Formula  Space group  Functional  Mean electron effective mass [electron masses]
NaAsCO  R3m  DFT-LDA  0.59